DFT results

When LiRuAs₂O₆ (R3) is calculated with r²SCAN (remark: not the ground state; doubtful), the incompressibility is 49 GPa.
We ran PBEsol on barium calcium iridium nitride (BaCaIr₂N₂) (P4̄m2) and found that its ρ(300 K) is 5.8 μΩ cm.